compound & symmetry & system & theory & remark & result \\
\hline
a Si dangling bond (backed by two Si and one O) near the interface of HfO2/SiO2 on Si(001) & - & 0.6 Å into the Si from interface 1, the upper (001) face of Si against SiO2, total charge 0, reaction: Si• + HCl → Si-Cl + H & r2SCAN+rVV10 & one path at one site in one model; not checked against measurements & reaction energy from isolated reactants to isolated products 0.38 eV \\
solid In2(C4H7O3)2(Me)4 (C4H7O3 has SMILES COC(=O)C(C)[O-]) & - & molecular crystal, space group P1, 1 formula unit per primitive cell & PBE0-D4//rev-vdW-DF2 & the same calculation in rev-vdW-DF2 missed its lab check on differences between like compounds; melting and decomposition are ignored; this method overstates metal-organics' vapor pressures, on average over tenfold; a very soft mode may overstate the entropy and pressure & log10 of the vapor pressure in Pa at 25 °C 1.9; log10 of the vapor pressure in Pa at 75 °C 4.5; log10 of the vapor pressure in Pa at 125 °C 6.4; sublimation temperature at 1 Torr vapor pressure 302 K \\
SiHI$_2$/I-covered δ-Ni$_2$Si(100) (b < a < c, Ni-terminated, 5.7 I/nm²) & - & 1.05 nm² cell & optB88-vdW//rev-vdW-DF2 & the same calculation in rev-vdW-DF2 missed its lab check on clean surfaces & E$_{form}$ (ref. HI(g), SiH$_4$(g), H$_2$(g)) -2.59 eV \\
theta-aluminium oxide & - & Si$_{\mathrm{Al}}$, charge 0, spin 1/2, on the Al site with 4 O at a mean 1.77 Å, about C1 symmetry, nucleus: O with 1 Si at 1.70 Å and 2 Al at 1.82 to 1.83 Å, 1.7 Å from the atom with the most spin & PBEsol on HSE06 geometries & this charge is never the stable one & ¹⁷O hyperfine coupling (A$_{xx}$ + A$_{yy}$ + A$_{zz}$)/3 -161 MHz; anisotropic part b of the ¹⁷O hyperfine interaction (A∥ = a$_{iso}$ + 2b) -13.0 MHz; C$_Q$(¹⁷O) 3.72 MHz; N↑ − N↓ in the atom's Voronoi cell 0.096 electrons \\
splitting of the silicon model compound SiF$_3$-SiH$_2$SiH$_3$ at the Si-Si bond by HF in water & - & 3 further explicit waters, etchant at 1 mol/L, associative path & ωB97M-V/SMD//B3LYP-D4 & this method missed its lab check & relative electronic energy of the pre-reactive complex (separated reactants set to zero) -27.3 kJ mol⁻¹; E$_{elec}$ rel. to isolated reactants (TS1, Si-F formation, 2 × H transfer) -25.3 kJ mol⁻¹; ΔE$_{elec}$ of the intermediate (adduct) vs. separated reactants -57.2 kJ mol⁻¹; relative electronic energy of TS2 (Si-Si breaking and H transfer) vs. separated reactants 46.6 kJ mol⁻¹; electronic energy of the exit-channel complex relative to the separated-reactant asymptote -163.1 kJ mol⁻¹ \\
4H-carborundum & #186 & B$_{\mathrm{Si}}$–Sc$_{\mathrm{Si}}$ center, 4H polytype, charge -1, Cs symmetry, local vibrational mode: the highest of 4, in a phonon gap & r²SCAN & - & greater of the fractional contributions to the mode kinetic energy from the 2 C neighbours 1.74 Å away from the B of the defect 0.28; kinetic energy distribution (KED) fraction for the B atom in the defect 0.16; lower of the kinetic energy distribution (KED) fractions for the 2 carbon atoms 1.74 Å from the defect's boron 0.15; normalised kinetic energy distribution (KED) weight of the C atom contributing more to the mode out of 2 nearby 0.05; fraction of the mode's kinetic energy on a C atom 1.84 Å from the defect's B atom 0.04; modal KE fraction (nearby C, lower value of 2) 0.04 \\
the aqueous cleavage of the Ge-Ge bond of Ge(GeH3)(OH)2-GeH3 (a cluster model of germanium) by F⁻ & - & no further explicit waters, etchant at 1 mol/L, associative path & r2SCAN-D4/SMD//B3LYP-D4 & this method missed its lab check; with so few waters the separated reactants lie too high, so the etchant seems too reactive & Gibbs energy ΔG of the post-reactive complex relative to the reactants at infinite separation (25 °C) -21.1 kJ mol⁻¹ \\
clean (0001) surface of ruthenium & - & band of the O-C stretch of CH2 bonded to O and Ru (mixed with the wag of CH2 bonded to O and Ru; one mode per cell) at the reacting site after the step OMe* → H2C=O* + H* (earlier: OMe is adsorbed alone), 1.0 nm² cell & r2SCAN+rVV10 & such values missed their lab check in r2SCAN+rVV10; the product may have lower forms & harmonic vibrational wavenumber ν̃ 925 cm⁻¹; harmonic frequency ω of the deuterated analog (D for H) 818 cm⁻¹ \\
CO$_2$* → CO* + O* on Ir(211) precovered with 9.1 × 10¹⁴ CO cm⁻² & - & 1.09 nm² cell & r2SCAN+rVV10//rev-vdW-DF2 & the same calculation in rev-vdW-DF2 missed its lab check on clean surfaces' barriers & reaction barrier measured from the adsorbed reactant 0.95 eV; reverse reaction barrier with respect to separately adsorbed products 0.74 eV; transition-state energy relative to the gas-phase reactant 0.66 eV \\
greenockite (cadmium(II) sulfide) & - & Rh$_{\mathrm{Cd}}$ & HSE & less sure for a partly filled d or f shell & E(+1/0) - E$_{VBM}$ 0.41 eV; E$_{CBM}$ - E(+1/0) 1.82 eV \\
reconstructed NH$_2$,NH-terminated amorphous Si$_3$N$_4$ after addition of HCl at 0.9 per nm² & - & recoil ejection of SiCl from the surface, kick along the outward normal to the group SiCl as a whole, which has 3 Si-N bonds to the surface and whose Si lies 2.31 Å below the highest atom, 1.16 nm² cell at 0 K & RPBE on r2SCAN geometries & not checked against measurements; a learned potential made the glass & energy required to fully detach neutral SiCl without re-optimisation of either fragment 10.96 eV \\
bare Pt(111) & - & ordered monolayer of the phosphonic acid C10H6F17O3P (R-PO(OH)2 → RPO3* + H2, R = 1H,1H,2H,2H-perfluorodecyl) & BEEF-vdW on rev-vdW-DF2 geometries & not checked against measurements; a small difference, which magnifies errors & differential reaction energy per molecule from 2.50 to 3.00 molecules/nm² (negative = favorable) -0.1 eV; differential reaction energy per molecule from 3.00 to 3.75 molecules/nm² (negative = favorable) 0.2 eV \\
Al(CH$_3$)$_3$I* + Cu* → Al(CH$_3$)$_2$I* + Cu(CH$_3$)* on θ-CuAl$_2$(101) with mixed Al/Cu termination & - & - & RPBE//rev-vdW-DF2 & this method puts whole depositions too far uphill; an adsorbate has partly split & ΔE$_r$ (each adsorbed species calculated separately) -0.04 eV \\
vanadium mononitride & #187 & Cl diffusing interstitially, at rest Cl takes a site of N and pushes that atom out & RPBE on rescaled r2SCAN geometries & not checked against measurements; the lowest interstitial has a host atom off its site, which may take a high barrier to reach; in the undisturbed crystal it would dissolve less, bind to vacancies much more strongly and perhaps move faster; the small cell strains the interstitial, raising its energy; the small cell strains the saddle, raising its energy; a lower path may have been missed & classical energy barrier to three-dimensional migration (no ZPE) 4.84 eV; activation energy for three-dimensional migration including r2SCAN zero-point energy 4.82 eV \\
amorphous InGaZnO$_4$ with a surface OH density of 6.9 nm⁻² & - & band of the Mo-O stretch of O bonded to Mo (the higher in wavenumber of 2 such; one mode per cell) at the reacting site after the step O-H* + O-MoO2Cl* → (O)2MoO2* + HCl (earlier: MoO2Cl2 binds at O-H and loses Cl as HCl), 1.2 nm² cell & GGA-PBEsol & not checked against measurements; one small patch, and a learned potential made the glass; the product may have lower forms; rough, from few k-points & per-cell infrared absorption intensity summed over x and y in the surface plane 43 km/mol \\
clean (110) surface of molybdenum & - & C atom (bonded to H, O and 2 C; one of 4 alike) of intact adsorbed Ti(OiPr)4, coverage 0.65 per nm² & r2SCAN ΔSCF on r2SCAN+rVV10 geometries & its lab check passed, but had no case like this & C 1s core-level binding energy (CLBE, Fermi-level reference, aligned to one measured peak) 286.73 eV \\